Calculated properties

crystal & space group & theory & cell volume per atom [Å³/atom] \\
\hline
monoclinic NaAgZnCdIn$_{2}$S$_{6}$ & Pm & vdW-DF-C09 & 24 \\
orthorhombic MgCdTe$_{2}$ & Pmc2$_{1}$ & HSE06 & 35 \\
orthorhombic LiAlSnSe$_{4}$ & Imma & r2SCAN & 23 \\
rhombohedral Rh$_{2}$ZnSn$_{4}$ & R-3m & r²SCAN+D3(BJ)-ATM & 21 \\
monoclinic BaPdO$_{3}$ & C2/m & r2SCAN & 15 \\
B4NP2As & Cm & PET-MAD-S 1.6 (machine-learned potential) & 11 \\
BaSrIn & F-43m & r2SCAN & 47 \\
KVF2Cl2 & P4/mmm & PBEsol & 20 \\